Calculated properties

crystal, space group, system, functional, remark, result
PtNbSi, "Pnma, no. 62", -, DFT (PBEsol), -, density of states within about 0.4 eV of the Fermi level 0.577 states/eV per atom
GaMo6Si, "Pm-3, no. 200", -, HSE06 hybrid DFT, -, density of states within about 0.4 eV of the Fermi level 0.379 states/eV per atom
cubic Ti2C, -, "substitutional Ba impurity at the Ti site, doped with 12.5% barium", HSE06 hybrid DFT, -, density of states within about 0.4 eV of the Fermi level 0.423 states/eV per atom
WTa2CN2, "P1, no. 1", "substitutional O impurity at the N site (site 2 of 2), substituted fraction x = 1/12", HISS, -, density of states within about 0.4 eV of the Fermi level 0.134 states/eV per atom
La3Ag3In, P-1, -, HSE06 hybrid DFT, -, density of states within about 0.4 eV of the Fermi level 0.835 states/eV per atom
AgCu7, "P-6m2, no. 187", -, optB88-vdW, -, density of states within about 0.4 eV of the Fermi level 0.329 states/eV per atom; highest zone-centre vibration of the computed cell 252.9 cm⁻¹; energy of mixing from Ag and Cu in the P63/mmc structure 62.43 meV/atom
Ir3RuSi2, "Pmc2_1, no. 26", -, DFT (PBEsol), -, density of states within about 0.4 eV of the Fermi level 0.524 states/eV per atom
Cu6AgAlCo6, "Pm, no. 6", -, DFT (PBEsol), -, density of states within about 0.4 eV of the Fermi level 0.692 states/eV per atom; spin polarisation near the Fermi level -52.76 %; largest spin moment on one atom 1.711 μB; energy of mixing from Co3AgCu3 and Co3AlCu3 in the R3m structure -30.25 meV/atom
ZnZrY, "Cmcm, no. 63", "substitutional Hf impurity at the Zr site, substituted fraction x = 1/12", r2SCAN meta-GGA, -, density of states within about 0.4 eV of the Fermi level 0.782 states/eV per atom
Fe6CoPt, P4/mmm, -, WC, -, density of states within about 0.4 eV of the Fermi level 0.730 states/eV per atom; spin polarisation near the Fermi level -38.75 %; largest spin moment on one atom 2.741 μB
HgSn3Pb2Te6, "P-1, no. 2", "neutral antisite Sn on the Te sublattice (next to 2 Hg, 1 Pb and 3 Sn), periodic cell with 36 atoms", r2SCAN meta-GGA, -, density of states within about 0.4 eV of the Fermi level 0.271 states/eV per atom
Ga2AuRh4Fe, "P4/mmm, no. 123", "neutral antisite Fe on the Au sublattice, periodic cell with 32 atoms", HSE06 hybrid DFT, -, density of states within about 0.4 eV of the Fermi level 0.325 states/eV per atom; spin polarisation near the Fermi level -21.73 %; net spin moment of the cell 25.19 μB; largest spin moment on one atom 3.683 μB
LaAg6Al2, P4/mmm, -, r²SCAN+SOC, -, density of states within about 0.4 eV of the Fermi level 0.405 states/eV per atom
Zn2Ag2Ca, "I4/mmm, no. 139", -, DFT (PBEsol), -, density of states within about 0.4 eV of the Fermi level 0.432 states/eV per atom
PdCoY2C, "P4/mmm, no. 123", "substitutional Cd impurity at the Pd site, substituted fraction x = 1/6", TASK, -, density of states within about 0.4 eV of the Fermi level 0.404 states/eV per atom
GaCoFe4, "Cm, no. 8", -, r2SCAN meta-GGA, -, density of states within about 0.4 eV of the Fermi level 0.416 states/eV per atom; spin polarisation near the Fermi level -27.19 %; largest spin moment on one atom 2.824 μB
In3Pt12Mo, "P4/mmm, no. 123", "neutral vacancy on the Pt sublattice (site 2 of 5), periodic cell with 32 atoms", SCAN+rVV10, -, density of states within about 0.4 eV of the Fermi level 0.588 states/eV per atom
MgAgZn2Se4, I-42m, "neutral Ar interstitial, 32-atom cell", r2SCAN meta-GGA, "doubtful: the cells may differ in a second way, such as a distortion that only some of them made, so their differences needn't come from the stated change", density of states within about 0.4 eV of the Fermi level 0.347 states/eV per atom
CaLa2CrO6, R-3, "W substituting for Cr, 1 in 4", r2SCAN meta-GGA, "doubtful: the cells may differ in a second way, such as a distortion that only some of them made, so their differences needn't come from the stated change", density of states within about 0.4 eV of the Fermi level 0.223 states/eV per atom
Pt4Hf3Si4, "C2/m, no. 12", -, DFT-LDA, -, density of states within about 0.4 eV of the Fermi level 0.322 states/eV per atom
Al5GaSrBa4, "P-6m2, no. 187", "neutral vacancy on the Ba sublattice (14-fold site), periodic cell with 33 atoms", WC, -, density of states within about 0.4 eV of the Fermi level 0.716 states/eV per atom
Cu3Au-type Cu3Pt, -, "substitutional Sb impurity at the Cu site, substituted fraction x = 1/24", r2SCAN meta-GGA, -, density of states within about 0.4 eV of the Fermi level 0.303 states/eV per atom
Al8NbHf3, "R3m, no. 160", "neutral vacancy on the Al sublattice (site 2 of 4), periodic cell with 48 atoms", SG4, -, density of states within about 0.4 eV of the Fermi level 0.379 states/eV per atom
B2 CoSi, -, "substitutional Au impurity at the Co site, substituted fraction x = 1/16", r²SCAN+rVV10, -, density of states within about 0.4 eV of the Fermi level 0.484 states/eV per atom; spin polarisation near the Fermi level -58.28 %; net spin moment of the cell 12.77 μB; largest spin moment on one atom 0.994 μB
TiZr2Hf2Se10, "P3m1, no. 156", -, rVV10, "doubtful: the average over energy may be far from the value at the Fermi level itself, and can even change the other way", density of states within about 0.4 eV of the Fermi level 0.211 states/eV per atom
UFe5Si3, P4/mmm, "As substituting for Si (8-fold site), 1 in 12", DFT (PBEsol), doubtful, density of states within about 0.4 eV of the Fermi level 1.077 states/eV per atom; spin polarisation near the Fermi level -31.62 %; net spin moment of the cell 10.59 μB; largest spin moment on one atom 2.314 μB
Zn2NiFe, "P4/mmm, no. 123", -, r²SCAN+rVV10, -, density of states within about 0.4 eV of the Fermi level 0.484 states/eV per atom; spin polarisation near the Fermi level -37.69 %; largest spin moment on one atom 2.799 μB
InAgSe2, "R-3m, no. 166", "substitutional Cd impurity at the In site, substituted fraction x = 1/7", AM05, -, density of states within about 0.4 eV of the Fermi level 0.387 states/eV per atom
Hf15B3C2N10, "C2/m, no. 12", close dopant pair, SG4, -, density of states within about 0.4 eV of the Fermi level 0.223 states/eV per atom
Mo2W5Ta, "Pbam, no. 55", "neutral antisite W on the Mo sublattice, periodic cell with 32 atoms", DFT (PBEsol), -, density of states within about 0.4 eV of the Fermi level 0.459 states/eV per atom
ZnTiSc2N, "P4/mmm, no. 123", -, r²SCAN+rVV10, -, density of states within about 0.4 eV of the Fermi level 0.491 states/eV per atom
Ag5Pd2La4, "P-1, no. 2", "neutral vacancy on the Ag sublattice (site 3 of 3), periodic cell with 33 atoms", SOGGA, -, density of states within about 0.4 eV of the Fermi level 0.722 states/eV per atom